Computed values

Compound; System; Functional; Remark; Average ICOHP per intact Al–Ni backbond prior to modification, for raised surface Al coordinated to 4 added S [eV]; Average ICOHP of the intact Al–Ni back bonds after modification for a lifted surface Al atom bonded to 4 added S [eV]
S/NiAl(110) with 17.3 S atoms nm⁻² adsorbed on the originally clean surface; 0.92 nm² slab cell; r2SCAN+rVV10; "a rebuilt layer, which a real surface needn't reach; from a provisional projection; r2SCAN+rVV10's magnetism here may be an artefact"; -1.63; -0.95